Simulation summary

Formula & Space group & Case & Theory & Remark & Surface energy σ [J m-2] \\
\hline
ordered Cd₀.₂Zn₀.₈Se₀.₂Te₀.₈ (100) & #44 & 8.6 Å film & BEEF-vdW & doubtful: it includes the strain energy of another functional's geometry & 0.28 \\
Cs₂AgAuCl₆ (100) & #139 & 7.2 Å film & DFT (PBEsol) & - & 0.14 \\
Ba2NiO4 & I4/mmm & (001) surface, 12.9 Å film & HISS & doubtful: it includes the strain energy of another functional's geometry & 0.32 \\
Zr₃GaO (100) & #63 & 6.9 Å film & SevenNet-0 (machine-learned potential) & - & 1.33 \\
Sc₄TiO₄Se₄ (110) & #12 & 10.1 Å film & DFT (r2SCAN) & - & 0.72 \\
TiMnRuAl (110) & #216 & 8.4 Å film & DFT (PBEsol) & - & 2.41 \\
CsCuAs (010) & #12 & 6.2 Å film & DFT (LDA) & - & 0.67 \\
Hf2RuRh & Fm-3m & (110) surface, 6.8 Å film & DFT (r2SCAN) & - & 1.97 \\
Hf₂TiNi₂ (001) & #71 & 4.2 Å film & vdW-DF3-opt2 & doubtful: it includes the strain energy of another functional's geometry & 2.47 \\
silver chloride (11-20) & #160 & 6.3 Å film & WC & doubtful: it includes the strain energy of another functional's geometry & 0.09 \\
NbMo₄ (100) & #87 & 10.6 Å film & DFT (r2SCAN) & - & 3.27 \\
ordered Cr₂In₀.₅Al₀.₅C (11-20) & #187 & 7.2 Å film & MACE-MPA-0 (machine-learned potential) & - & 2.04 \\